Formula; Symmetry; System; Method; Remark; Result
magnesium oxide; #225; Ag-on-Mg substitution (Ag_Mg), net spin 1 μB at charge 0 and 0 μB at charge -1; HSE06; such energies were too low in their lab check; "vertical luminescence energy for conduction-band electron capture, initial defect charge 0 2.56 eV; vertical photoionization energy for electron emission from charge state -1 5.12 eV; vertical emission energy for radiative capture of a hole by the defect in charge state -1 1.42 eV; vertical photoionization energy for hole emission from charge state 0 3.98 eV"
carbon; #227; Ir on a lattice site (Ir_C), net spin 1 μB at charge 0 and 0 μB at charge -1; HSE06; such energies were too low in their lab check; "vertical luminescence energy for conduction-band electron capture, initial defect charge 0 0.73 eV; vertical photoionization energy for electron emission from charge state -1 1.22 eV; vertical emission energy for radiative capture of a hole by the defect in charge state -1 4.07 eV; vertical photoionization energy for hole emission from charge state 0 4.56 eV"
zincblende zinc sulfide; #216; vanadium-on-Zn substitution, net spin 2 μB at charge +1 and 3 μB at charge 0; r2SCAN; such energies were too low in their lab check; "vertical luminescence energy for conduction-band electron capture, initial defect charge +1 0.78 eV; vertical photoionization energy for electron emission from charge state 0 1.64 eV; vertical emission energy for radiative capture of a hole by the defect in charge state 0 1.06 eV; vertical photoionization energy for hole emission from charge state +1 1.93 eV"
cubic boron nitride; -; antisite N on the B sublattice (N_B), net spin 1 μB at charge -1 and 0 μB at charge -2, in a metastable form at charge -1; HSE06; such energies were too low in their lab check; "vertical luminescence energy for conduction-band electron capture, initial defect charge -1 0.19 eV; vertical photoionization energy for electron emission from charge state -2 1.80 eV; vertical emission energy for radiative capture of a hole by the defect in charge state -2 3.99 eV; vertical photoionization energy for hole emission from charge state -1 5.60 eV"
wurtzite gallium nitride; -; vacancy–Cd complex (V_Ga–Cd_Ga), net spin 2 μB at charge -2 and 1 μB at charge -3; HISS; "the pair isn't bound at some charges; such values missed their lab check"; "vertical luminescence energy for conduction-band electron capture, initial defect charge -2 0.76 eV; vertical photoionization energy for electron emission from charge state -3 2.19 eV; vertical emission energy for radiative capture of a hole by the defect in charge state -3 1.87 eV; vertical photoionization energy for hole emission from charge state -2 3.29 eV"
α-quartz SiO2; P3221; Ge on Si's site next to interstitial Na, net spin 1 μB at charge 0 and 0 μB at charge -1, in a metastable form at charge 0; HSE06; "it has rearranged away from the named sites; one charge is never the lowest (negative U); such energies were too low in their lab check"; "vertical luminescence energy for conduction-band electron capture, initial defect charge 0 2.40 eV; vertical photoionization energy for electron emission from charge state -1 5.14 eV; vertical emission energy for radiative capture of a hole by the defect in charge state -1 2.68 eV; vertical photoionization energy for hole emission from charge state 0 5.42 eV"
monoclinic HfO2; P21/c; N on O's site next to Ta on Hf's site, on the O site with 4 Hf neighbours at a mean 2.20 Å, net spin 1 μB at charge +1 and 0 μB at charge 0, in a metastable form at charge +1; HISS; "one charge is never the lowest (negative U); the host also self-traps holes; such values missed their lab check"; "vertical emission energy for radiative capture of a hole by the defect in charge state 0 0.51 eV; vertical photoionization energy for hole emission from charge state +1 3.25 eV"
hafnon (hafnium silicate); -; Mn-on-Hf substitution (Mn_Hf), net spin 5 μB at charge +2 and 4 μB at charge +1; HSE06; "the spin is unsure; such energies were too low in their lab check"; "vertical luminescence energy for conduction-band electron capture, initial defect charge +2 5.28 eV; vertical photoionization energy for hole emission from charge state +2 1.96 eV"
zinc-blende GaP; F-43m; Zr on Ga's site, net spin 0 μB at charge +1 and 1 μB at charge 0; HSE06; such energies were too low in their lab check; "vertical luminescence energy for conduction-band electron capture, initial defect charge +1 0.85 eV; vertical photoionization energy for electron emission from charge state 0 1.06 eV; vertical emission energy for radiative capture of a hole by the defect in charge state 0 1.20 eV; vertical photoionization energy for hole emission from charge state +1 1.41 eV"
rutile germanium dioxide; -; Ni-on-Ge substitution (Ni_Ge), net spin 1 μB at charge -1 and 2 μB at charge -2; DD-r²SCAN; "a lower electronic state was found; such values missed their lab check"; "vertical luminescence energy for conduction-band electron capture, initial defect charge -1 1.43 eV; vertical photoionization energy for electron emission from charge state -2 3.64 eV; vertical emission energy for radiative capture of a hole by the defect in charge state -2 1.36 eV; vertical photoionization energy for hole emission from charge state -1 3.57 eV"
bixbyite indium oxide; -; Se-on-O substitution (Se_O), net spin 1 μB at charge +3 and 0 μB at charge +2, in a metastable form at charge +2; HSE06; "it has rearranged away from the named sites; one charge is never the lowest (negative U); such energies were too low in their lab check"; "vertical luminescence energy for conduction-band electron capture, initial defect charge +3 0.20 eV; vertical photoionization energy for electron emission from charge state +2 2.55 eV"
cubic yttrium oxide; -; Y vacancy (V_Y), on the Y site with 6 O neighbours at a mean 2.28 Å, net spin 2 μB at charge +1 and 1 μB at charge 0; DD-r²SCAN; such values missed their lab check; "vertical luminescence energy for conduction-band electron capture, initial defect charge +1 3.71 eV; vertical photoionization energy for electron emission from charge state 0 6.34 eV"